DFT results

cubic (SF3)(BF4) (trifluorosulfonium tetrafluoroborate) (P2_13, #198) (element: S) was studied in BSE on r2SCAN, where its BSE core-exciton binding energy of the first S K-edge peak equals 7.6 eV and its linear dichroism in S K-edge XAS equals 0.00 Mb.